Calculations on the (1 0 1) face of Mg₃Nb₁₅Sn₂ (P-4m2, #115) with r2SCAN meta-GGA yield a surface energy σ of 2.03 J/m^2.
With G₀W₀@HSE06 with spin-orbit coupling, we obtain for NaSrCd₂GeBi (P-3m1, #164) an energy margin of the topological classification (G0W0) of 0.06 eV.
Calculations on GaTiO₃ (Cmcm, #63) with r²SCAN+U yield a crystallographic density D_x of 5.15 g/cm³ and a decomposition energy ΔE_d (compound minus competing phases) of 79 meV/atom.
Calculations on CaB4O7 (Pmn21) with r²SCAN0 yield a net magnetic moment μ of 0.00 μB per atom.
Calculations on CoAuO₂ (P6₃/mmc, #194) with r2SCAN meta-GGA yield a net magnetic moment μ of 0.00 μB per atom.
Calculations on Fe₂Ru₃Ga (P4/mmm, #123) with r2SCAN meta-GGA yield an average volume per atom of 13.2 A^3/atom.
With r2SCAN meta-GGA, we obtain for the (1 0 0) face of lithium metaborate (LiBO₂) (Pna2₁, #33) a surface energy σ of 0.88 J/m^2.
Calculations on Li₈LuScTi₄Te₁₃ (P3m1, #156) with r²SCAN+DMFT at 600 K with a fixed double counting, paramagnetic yield a calculated paramagnetic-phase band gap from dynamical mean-field theory of 0.0 eV, a largest equal-time local moment along one axis in DMFT of 1.78 μB and a maximum single-axis long-lived local moment of the paramagnetic phase from DMFT of 1.16 μB.